DFT results

- Fe₅Ir (space group Cmmm): DFT-r2SCAN interband ε2 at 0.5 eV 91, interband ε2 at 0.75 eV 60, interband ε2 at 1 eV 37, interband ε2 at 1.25 eV 30, interband ε2 at 1.5 eV 28, interband ε2 at 2 eV 22
- PuZnPN (space group R3̄m): DFT-r2SCAN interband ε2 at 3 eV 6.5, interband ε2 at 5 eV 12
- SrNi₂Al₉ (space group I4₁/amd): DFT-r2SCAN interband ε2 at 3 eV 17, interband ε2 at 5 eV 6.4
- ZnIn₅Ga₄ (space group C2/m): DFT-r2SCAN interband ε2 at 0.5 eV 275, interband ε2 at 0.75 eV 171, interband ε2 at 1 eV 95, interband ε2 at 1.25 eV 58, interband ε2 at 1.5 eV 38, interband ε2 at 2 eV 17
- MgZr₃Mn₂ (space group P4/mmm): DFT-r2SCAN interband ε2 at 0.5 eV 45, interband ε2 at 0.75 eV 38, interband ε2 at 1 eV 30, interband ε2 at 1.25 eV 27, interband ε2 at 1.5 eV 28, interband ε2 at 2 eV 19
- Sc2HfTiP4 (space group P2/m): DFT-r2SCAN interband ε2 at 3 eV 11, interband ε2 at 5 eV 9.7
- Ca5Pd2Ag (space group I4/mcm): DFT-r2SCAN interband ε2 at 3 eV 4.6, interband ε2 at 5 eV 3.6
- La₂RhSn₆ (space group Amm2): DFT-r2SCAN interband ε2 at 3 eV 16, interband ε2 at 5 eV 8.0
- Sc₅TiRh₆ (space group Cmmm): DFT-r2SCAN interband ε2 at 3 eV 9.0, interband ε2 at 5 eV 14
- Ca₄Mg₃Au (space group P4/mmm): DFT-r2SCAN interband ε2 at 0.5 eV 43, interband ε2 at 0.75 eV 11, interband ε2 at 1 eV 5.9, interband ε2 at 1.25 eV 8.7, interband ε2 at 1.5 eV 8.2, interband ε2 at 2 eV 6.9
- MgCo2Ge (space group Fm-3m): DFT-r2SCAN interband ε2 at 0.5 eV 20, interband ε2 at 0.75 eV 18, interband ε2 at 1 eV 21, interband ε2 at 1.25 eV 23, interband ε2 at 1.5 eV 25, interband ε2 at 2 eV 21
- MgZrPtAu (space group F-43m): DFT-r2SCAN interband ε2 at 0.5 eV 92, interband ε2 at 0.75 eV 38, interband ε2 at 1 eV 18, interband ε2 at 1.25 eV 12, interband ε2 at 1.5 eV 8.2, interband ε2 at 2 eV 8.5
- RhPtZn₄Ge₂ (space group P6̄m2): DFT-r2SCAN interband ε2 at 0.5 eV 31, interband ε2 at 0.75 eV 22, interband ε2 at 1 eV 17, interband ε2 at 1.25 eV 21, interband ε2 at 1.5 eV 18, interband ε2 at 2 eV 21
- CaLa3Al8 (space group P3m1): DFT-r2SCAN interband ε2 at 0.5 eV 98, interband ε2 at 0.75 eV 54, interband ε2 at 1 eV 39, interband ε2 at 1.25 eV 34, interband ε2 at 1.5 eV 31, interband ε2 at 2 eV 27
- CoRhIr (space group P3m1): DFT-r2SCAN interband ε2 at 3 eV 17, interband ε2 at 5 eV 5.4
- CaNi₂Si₃ (space group C2/m): DFT-r2SCAN interband ε2 at 3 eV 12, interband ε2 at 5 eV 9.2